First-principles data

PBEsol ΔSCF on HSE06 geometries predicts that a Si atom (bonded to 3 Si at 2.30 to 2.36 Å; 0.0 Å from the defect's centre; 1.8 Å into the Si from the interface) at a Si dangling bond (backed by three Si, a centre of the Pb family) (charge -1; 1.8 Å into the Si from the interface) in a stack of (110)Si/SiO2 structure (model no. 2) (remark: atoms' shifts narrowly missed their lab check; one small model of the interface; the frozen core made Si's shifts 12% too large in test molecules) has a Si 2p binding energy shift with respect to the average in the interior of defect-free silicon of -1.32 eV, a Si 2p ΔBE (initial-state part, ref. mean BE inside the Si without the defect) of -1.32 eV and a Si 2p final-state shift, referenced to the mean peak position in the interior of the pristine Si of 0.00 eV.